Simulation summary

* Sc4ZrN5 (Immm), (010) surface, 4.5 Å film: DFT-HSE06 electron work function 2.04 eV
* BiTeS (110) surface (C2/m), thickness t = 12.3 Å: DFT (LDA) electron work function 4.61 eV
* ScSb (scandium antimonide) (P6_3/mmc), (11-20) face, thickness t = 8.2 Å: WC electron work function 4.18 eV
* NbSn2 (101) surface (I4/mcm), thickness t = 4.3 Å: DFT (LDA) electron work function 4.39 eV